First-principles data

Task: estimate the r2SCAN+rVV10 result for Cd5H2O6 (P-3m1).
Answer: mean Bader basin volume (Cd) 13.8 Å³, mean Bader basin volume (O) 13.1 Å³ and mean Bader basin volume (H) 2.4 Å³

Q: What does DFT (r2SCAN) give for TiTa5C4 (C2/m)?
A: The mean Bader basin volume (Ti) is 7.8 Å³, the mean Bader basin volume (Ta) is 14.6 Å³ and the mean Bader basin volume (C) is 11.4 Å³.

Task: estimate the r2SCAN+U result for MnO6PuZn2 (C2/c).
Answer: mean Bader basin volume (Zn) 10.7 Å³, mean Bader basin volume (Mn) 8.2 Å³, mean Bader basin volume (Pu) 15.0 Å³ and mean Bader basin volume (O) 13.3 Å³

Q: What does DFT (r2SCAN) give for Bi2Li3Nd (P-3m1)?
A: The mean Bader basin volume (Li) is 4.0 Å³, the mean Bader basin volume (Nd) is 23.3 Å³ and the mean Bader basin volume (Bi) is 53.5 Å³.

Task: estimate the r2SCAN+U+rVV10 result for Rb4CoBr6 (Cc).
Answer: mean Bader basin volume (Rb) 29.3 Å³, mean Bader basin volume (Co) 14.2 Å³ and mean Bader basin volume (Br) 44.5 Å³

Task: estimate the DFT (r2SCAN) result for Y2Zn2In (Cmmm).
Answer: mean Bader basin volume (Y) 17.5 Å³, mean Bader basin volume (Zn) 22.0 Å³ and mean Bader basin volume (In) 33.7 Å³

Q: What does r2SCAN+U+rVV10 give for FePtCl6·6H2O (P-1)?
A: The mean Bader basin volume (Fe) is 9.7 Å³, the mean Bader basin volume (Pt) is 14.2 Å³, the mean Bader basin volume (O) is 17.4 Å³, the mean Bader basin volume (H) is 2.1 Å³ and the mean Bader basin volume (Cl) is 28.4 Å³.

Task: estimate the r2SCAN+U result for Ag2Ni3(HPO4)(PO4)2 (Ima2).
Answer: mean Bader basin volume (Ag) 19.0 Å³, mean Bader basin volume (Ni) 9.0 Å³, mean Bader basin volume (H) 1.4 Å³, mean Bader basin volume (P) 2.9 Å³ and mean Bader basin volume (O) 12.8 Å³

Q: What does DFT (r2SCAN) give for GaNi9Sn2 (P4/mmm)?
A: The mean Bader basin volume (Ni) is 11.6 Å³, the mean Bader basin volume (Ga) is 11.1 Å³ and the mean Bader basin volume (Sn) is 14.7 Å³.

Task: estimate the r2SCAN+rVV10 result for Rb3S3Zr (C2/m).
Answer: mean Bader basin volume (Rb) 30.2 Å³, mean Bader basin volume (Zr) 18.7 Å³ and mean Bader basin volume (S) 40.7 Å³

Task: estimate the r2SCAN+rVV10 result for C10H5ClF2N2OS (P-1).
Answer: mean Bader basin volume (C) 9.1 Å³, mean Bader basin volume (H) 5.0 Å³, mean Bader basin volume (O) 16.7 Å³, mean Bader basin volume (N) 14.7 Å³, mean Bader basin volume (S) 23.6 Å³ and mean Bader basin volume (Cl) 31.8 Å³

Q: What does DFT (r2SCAN) give for As2HgO8Ti (C2/m)?
A: The mean Bader basin volume (Hg) is 22.1 Å³, the mean Bader basin volume (Ti) is 6.8 Å³, the mean Bader basin volume (As) is 7.8 Å³ and the mean Bader basin volume (O) is 15.3 Å³.